We ran DFT-r2SCAN on CoPdPt<sub>2</sub>N (space group P4/mmm) and found that its net moment is 0.47 μB/atom.
When Sr<sub>2</sub>FeAuP<sub>2</sub> (space group P-6m2) is calculated with HISS (remark: not the ground state), the net moment is 0.58 μB/atom.
We ran DFT-HSE06 on Cd<sub>2</sub>MnTe<sub>3</sub> (space group P6<sub>3</sub>mc) (remark: not the ground state) and found that its net moment is 0.83 μB/atom.
We ran DFT-r2SCAN on RuCoPbO<sub>6</sub> (space group P312) and found that its net moment is 0.13 μB/atom.
We ran r²SCAN+SOC on NiCoS<sub>2</sub> (space group P-4m2) and found that its net moment is 0.02 μB/atom.
When AlB2-type CrB<sub>2</sub> (space group P6/mmm) (+1.5% biaxial strain parallel to (11-20)) is calculated with DFT (LDA), the net moment is 0.33 μB/atom.
When ZrV2S2Se4 (space group C2) is calculated with rVV10+SOC, the net moment is 0.24 μB/atom.
We ran r²SCAN+rVV10 on BaMoF6 (space group R-3m) and found that its net moment is 0.25 μB/atom.
When MgMn5SSe5 (space group Cm) (on the lattice of Ca5MgSSe5) is calculated with DFT-HSE06, the net moment is 2.08 μB/atom.
When Cu<sub>2</sub>MnI<sub>4</sub> (space group I-42m) (fixed Cu<sub>2</sub>CoI<sub>4</sub> cell) is calculated with HISS, the net moment is 0.00 μB/atom.
When MnAu<sub>4</sub> (space group C2/m) is calculated with optB88-vdW (remark: not the ground state), the net moment is 0.00 μB/atom. In the lab, MnAu4 (I4/m) shows a saturation moment per atom of 0.83 μB (macroscopic magnetization).
We ran DFT-PBEsol on SrMnRhAs<sub>2</sub> (space group F222) and found that its net moment is 0.00 μB/atom.